Simulation summary

- SiO2 on pseudomorphic Si0.75Ge0.25(001) with the in-plane lattice constant of Si, Si dangling bond (backed by two Si and one Ge, a centre of the Pb family) with Sb in place of the Si near the interface, d_int = 0.9 Å (in Si0.75Ge0.25, from interface #1): r²SCAN (remark: one site in one model; shallow levels aren't counted) stable charge across the gap of Si0.75Ge0.25 0.00 e